Crystal & Space group & System & Theory & Remark & Al nearest-neighbour distance at the dislocation core (q = +1) [angstrom] & Löwdin Q(Al), core site, charge state +1 [e] & Distance of the lowest-energy site from the dislocation core centre, charge state +1 [angstrom] & ΔV/V (Voronoi) of its most favorable site in the clean core (q = +1) [%] \\
\hline
SiC & F$\bar{4}$3m, #216 & Al_i at the Si core of the Lomer edge dislocation, Burgers vector 1/2⟨110⟩, line along ⟨110⟩, glide plane (001), core structure: 5/7 ring, one defect per 12.3 Å of line & r2SCAN meta-GGA & the crystal between the cell's cores is strongly sheared & 1.93 & 0.50 & 0.3 & 18.5 \\